Simulation summary

We ran r2SCAN+rVV10 on a single N-for-Cl substitution in a free-standing monolayer of beta-ZrNCl (remark: one charge is never the lowest in HSE06 (negative U); such values missed their lab check) and found that its trap level E<sub>t</sub> − E<sub>v</sub> (−/0) is 1.75 eV, its trap depth E<sub>c</sub> − E<sub>t</sub> (−/0) is 0.44 eV, its vacuum-referenced (0/-1) charge transition level is -5.20 eV, its trap level E<sub>t</sub> − E<sub>v</sub> (2−/−) is 1.34 eV, its trap depth E<sub>c</sub> − E<sub>t</sub> (2−/−) is 0.86 eV and its vacuum-referenced (-1/-2) charge transition level is -5.61 eV.